First-principles data

NaLiCl2 (P4/mmm, no. 123) was studied in PET-OMAD-S (machine-learned potential), where its alloy formation enthalpy from the Fm-3m parent compounds LiCl and NaCl equals 38.85 meV per atom.